We ran DFT (r2SCAN) on La3GaO6 in Cmc21, no. 36 and found that its magnetic moment per atom is 0.0 μB per atom.
We ran DFT (r2SCAN) on ordered SrIn1.5Ga0.5As2 in P3m1, no. 156 and found that its magnetic moment per atom is 0.0 μB per atom.
We ran hybrid DFT (HSE06) on Bi2O3 in Pccn, no. 56 and found that its magnetic moment per atom is 0.0 μB per atom.
We ran r2SCAN+D4 on ScSbTe2I2 in C2/m and found that its magnetic moment per atom is 0.0 μB per atom.
When NaLa2Y in R-3m, no. 166 is calculated with DFT (r2SCAN), the magnetic moment per atom is 0.0 μB per atom.
We ran DFT (r2SCAN) on chalcopyrite ZnSiN2 and found that its magnetic moment per atom is 0.0 μB per atom.
We ran r2SCAN+rVV10 on NiHg4As4P6 in F-43m, no. 216 and found that its magnetic moment per atom is 0.0 μB per atom.
When Ti3Be2C4 in R-3m, no. 166 is calculated with DFT (r2SCAN), the magnetic moment per atom is 0.0 μB per atom.
When Li4Ag3Fe2Cr3O16 in R3m is calculated with r2SCAN+U, the magnetic moment per atom is 0.0 μB per atom.
We ran DFT (r2SCAN) on YPtSi3 in I4mm, no. 107 and found that its magnetic moment per atom is 0.0 μB per atom.
When CuAlS2 in P41212 is calculated with hybrid DFT (HSE06), the magnetic moment per atom is 0.0 μB per atom.
We ran hybrid DFT (HSE06) on AuGaTe2 in I-42d, no. 122 and found that its magnetic moment per atom is 0.0 μB per atom.
We ran r2SCAN+rVV10 on (O2)NbF6 in Immm, no. 71 and found that its magnetic moment per atom is 0.0 μB per atom.
When PtAlGe in F-43m, no. 216 is calculated with DFT (r2SCAN), the magnetic moment per atom is 0.0 μB per atom.
We ran r2SCAN+rVV10 on Ti6Ru6GeAsP4 in P-62m, no. 189 and found that its magnetic moment per atom is 0.0 μB per atom.
We ran DFT (r2SCAN) on Al2TeO6 in P42/mnm, no. 136 and found that its magnetic moment per atom is 0.0 μB per atom.
We ran DFT (r2SCAN) on Y3InTe6 in R3, no. 146 and found that its magnetic moment per atom is 0.0 μB per atom.
We ran r2SCAN+U on AlMoO4 in Cmmm, no. 65 and found that its magnetic moment per atom is 0.0 μB per atom.
We ran r2SCAN+rVV10 on LiInSe2 in Fd-3m, no. 227 and found that its magnetic moment per atom is 0.0 μB per atom.
We ran r2SCAN+U on MgNiMnF6 in P21/c, no. 14 and found that its magnetic moment per atom is 0.0 μB per atom.
When Sc2Zr3Sn3B in P63/mcm, no. 193 is calculated with DFT (r2SCAN) (remark: the magnetic order is undecided), the magnetic moment per atom is 0.0 μB per atom.
When Ag2AuSn5P6 in P-3m1 is calculated with DFT (r2SCAN), the magnetic moment per atom is 0.0 μB per atom.
We ran optB86b-vdW on Ba2N in R-3m, no. 166 and found that its magnetic moment per atom is 0.0 μB per atom.
We ran DFT (r2SCAN) on Li4Ag3Se in Cmcm, no. 63 and found that its magnetic moment per atom is 0.0 μB per atom.
When Ca2TeBr2 in R3m is calculated with HSE06+D3, the magnetic moment per atom is 0.0 μB per atom.
We ran DFT (r2SCAN) on PtCu5Zn3 in Imm2, no. 44 and found that its magnetic moment per atom is 0.0 μB per atom.
We ran r2SCAN+U on Ag4Co3IrO8 in R-3m, no. 166 and found that its magnetic moment per atom is 0.0 μB per atom.
When Ti3Ta4 in P6/mmm is calculated with DFT (r2SCAN), the magnetic moment per atom is 0.3 μB per atom.
When P2O5 in C2/c, no. 15 is calculated with DFT-PBEsol, the magnetic moment per atom is 0.0 μB per atom.
When MgCd2P2 in P-3m1, no. 164 is calculated with DFT (r2SCAN), the magnetic moment per atom is 0.0 μB per atom.
When K2Cu3(SeO3)4 in P-1, no. 2 is calculated with DFT (r2SCAN) (remark: the magnetic order is undecided), the magnetic moment per atom is 0.0 μB per atom.
We ran r2SCAN+U on SrMn2O3 in Immm, no. 71 and found that its magnetic moment per atom is 0.0 μB per atom.